We ran r2SCAN+D3(BJ) on LiCuHfBr6 (R3, rhombohedral) (+2.25% shear strain between [1-100] and [0001]) and found that its mean distance to the nearest neighbour is 2.477 Å, its shortest distance from Hf to its first shell of neighbours is 2.544 Å and its longest distance from Hf to its first shell of neighbours is 2.705 Å.

We ran r2SCAN+rVV10 on PdNb2Se6 (C2/m, monoclinic) (on the lattice of PdNb2S6) and found that its mean distance to the nearest neighbour is 2.493 Å and its mean distance from the Se site to its 3 nearest neighbours is 2.557 Å.

We ran PBEsol on AgMnO2 (P2/c) (on the lattice of NaMnO2) and found that its mean distance to the nearest neighbour is 1.991 Å and its mean distance from the Ag site to its 6 nearest neighbours is 2.411 Å.

When MoCu4 (I4/m, tetragonal) (on the lattice of MoNi4) is calculated with r2SCAN, the mean distance to the nearest neighbour is 2.481 Å and the mean distance from the Cu site to its 12 nearest neighbours is 2.518 Å.

We ran r2SCAN on Sc2S (P-3m1, trigonal) (on the lattice of Sc2Se) and found that its mean distance to the nearest neighbour is 2.624 Å and its mean distance from the S site to its 6 nearest neighbours is 2.624 Å.

When In3Ga2Al2As7 (R3m) (on the lattice of In3Ga2Al2Sb7) is calculated with r2SCAN, the mean distance to the nearest neighbour is 2.680 Å and the mean distance from the As site to its 4 nearest neighbours is 2.741 Å.

When SrCoO6I (P312, trigonal) (on the lattice of SrRhO6I) is calculated with HSE06, the mean distance to the nearest neighbour is 1.979 Å and the mean distance from the Co site to its 6 nearest neighbours is 1.952 Å.

When Zr2TiHfO8 (C222, orthorhombic) (on the lattice of Zr2TiGeO8) is calculated with r2SCAN, the mean distance to the nearest neighbour is 1.963 Å and the mean distance from the Hf site to its 6 nearest neighbours is 2.037 Å.

We ran r2SCAN on osbornite (TiN) (+3.6% shear strain between [001] and [110]) and found that its mean distance to the nearest neighbour is 2.116 Å, its shortest distance from N to its first shell of neighbours is 2.116 Å and its longest distance from N to its first shell of neighbours is 2.117 Å.

We ran HSE06 on orthorhombic tridymite (SiO2) (C222_1, orthorhombic) (+1% biaxial strain in the (001) plane, other dimensions held) and found that its mean distance to the nearest neighbour is 1.606 Å, its shortest distance from O to its first shell of neighbours is 1.602 Å and its longest distance from O to its first shell of neighbours is 1.610 Å.

We ran PBEsol on ZnSiN2 (R-3m, rhombohedral) (+2.4% uniaxial strain along [0001], other dimensions held) and found that its mean distance to the nearest neighbour is 1.999 Å, its shortest distance from Si to its first shell of neighbours is 1.922 Å and its longest distance from Si to its first shell of neighbours is 1.922 Å.

We ran r2SCAN on Ru8Ga (I4/mmm, tetragonal) (on the lattice of Cu8Ga) and found that its mean distance to the nearest neighbour is 2.511 Å and its mean distance from the Ru site to its 12 nearest neighbours is 2.550 Å.

We ran r2SCAN+D3(BJ) on Al2ZrN2 (R-3m, rhombohedral) (on the lattice of Sc2ZrN2) and found that its mean distance to the nearest neighbour is 2.142 Å and its mean distance from the Al site to its 3 nearest neighbours is 2.041 Å.

We ran r2SCAN on NbCoMo4 (Cmmm, orthorhombic) (on the lattice of NbWMo4) and found that its mean distance to the nearest neighbour is 2.726 Å and its mean distance from the Co site to its 8 nearest neighbours is 2.770 Å.

We ran r2SCAN on Hf3N2O3 (Cmcm, orthorhombic) (on the lattice of Ti3N2O3) and found that its mean distance to the nearest neighbour is 1.949 Å and its mean distance from the Hf site to its 6 nearest neighbours is 2.012 Å.

When Pt2Pd2Mg (Immm, orthorhombic) (on the lattice of Pt2Pd2Zn) is calculated with r2SCAN, the mean distance to the nearest neighbour is 2.718 Å and the mean distance from the Mg site to its 12 nearest neighbours is 2.747 Å.

When NbWSe4 (Cm, monoclinic) (on the lattice of NbWTe4) is calculated with r2SCAN+rVV10, the mean distance to the nearest neighbour is 2.574 Å and the mean distance from the Se site to its 3 nearest neighbours is 2.635 Å.

We ran r2SCAN on wurtzite BeO (+2.25% shear strain between [1-100] and [11-20]) and found that its mean distance to the nearest neighbour is 1.636 Å, its shortest distance from Be to its first shell of neighbours is 1.636 Å and its longest distance from Be to its first shell of neighbours is 1.650 Å.

When VWS2Se2 (Cm) (on the lattice of MoWS2Se2) is calculated with r2SCAN+rVV10, the mean distance to the nearest neighbour is 2.400 Å and the mean distance from the V site to its 6 nearest neighbours is 2.420 Å.

We ran r2SCAN on Pb3Sn3S4Se2 (P3m1, trigonal) (+2% uniaxial strain along [0001], other dimensions held) and found that its mean distance to the nearest neighbour is 2.869 Å, its shortest distance from Pb to its first shell of neighbours is 2.865 Å and its longest distance from Pb to its first shell of neighbours is 3.191 Å.

We ran r2SCAN on gamma TiAl (+3.6% shear strain between [001] and [110]) and found that its mean distance to the nearest neighbour is 2.789 Å, its shortest distance from Ti to its first shell of neighbours is 2.789 Å and its longest distance from Ti to its first shell of neighbours is 2.892 Å.

We ran PBEsol on ordered Sc0.5Al0.5N (R3m, rhombohedral) (+3% uniaxial strain along [0001], other dimensions held) and found that its mean distance to the nearest neighbour is 1.973 Å, its shortest distance from N to its first shell of neighbours is 1.932 Å and its longest distance from N to its first shell of neighbours is 2.177 Å.

When Ti4AlN2S (P-6m2, hexagonal) (on the lattice of Ti4AlC2S) is calculated with r2SCAN, the mean distance to the nearest neighbour is 2.263 Å and the mean distance from the N site to its 6 nearest neighbours is 2.123 Å.

We ran r2SCAN on TaMo8 (I4/mmm, tetragonal) (+0.75% shear strain between [001] and [100]) and found that its mean distance to the nearest neighbour is 2.711 Å, its shortest distance from Mo to its first shell of neighbours is 2.686 Å and its longest distance from Mo to its first shell of neighbours is 2.774 Å.

We ran r2SCAN on Ni2PtAg3Bi6 (R-3, rhombohedral) (+1% biaxial strain in the (0001) plane, other dimensions held) and found that its mean distance to the nearest neighbour is 2.780 Å, its shortest distance from Pt to its first shell of neighbours is 2.853 Å and its longest distance from Pt to its first shell of neighbours is 2.864 Å.

When SrAg2SiS3Se (P1, triclinic) (on the lattice of BaAg2SiS3Se) is calculated with r2SCAN, the mean distance to the nearest neighbour is 2.385 Å and the mean distance from the Sr site to its 8 nearest neighbours is 3.325 Å.

We ran r2SCAN on ThTlInF6 (P-6) (+3% biaxial strain in the (0001) plane, other dimensions held) and found that its mean distance to the nearest neighbour is 2.472 Å, its shortest distance from In to its first shell of neighbours is 2.818 Å and its longest distance from In to its first shell of neighbours is 3.101 Å.

When RbInO2 (R3m, rhombohedral) (on the lattice of KInO2) is calculated with r2SCAN, the mean distance to the nearest neighbour is 2.335 Å and the mean distance from the Rb site to its 6 nearest neighbours is 2.758 Å.

We ran r2SCAN on CaLaNO (R3m) (on the lattice of SrLaNO) and found that its mean distance to the nearest neighbour is 2.535 Å and its mean distance from the Ca site to its 6 nearest neighbours is 2.650 Å.

We ran r2SCAN on Ti3Cu (Pm-3n) (on the lattice of Ti3Au) and found that its mean distance to the nearest neighbour is 2.617 Å and its mean distance from the Cu site to its 12 nearest neighbours is 2.843 Å.

When full-Heusler TaFe2Al (Fm-3m) (+2.4% biaxial strain in the (110) plane, other dimensions held) is calculated with r2SCAN, the mean distance to the nearest neighbour is 2.560 Å, the shortest distance from Ta to its first shell of neighbours is 2.562 Å and the longest distance from Ta to its first shell of neighbours is 2.600 Å.

When InAl2NAs2 (P3m1, trigonal) (+3% biaxial strain in the (0001) plane, other dimensions held) is calculated with r2SCAN, the mean distance to the nearest neighbour is 2.247 Å, the shortest distance from As to its first shell of neighbours is 2.449 Å and the longest distance from As to its first shell of neighbours is 2.656 Å.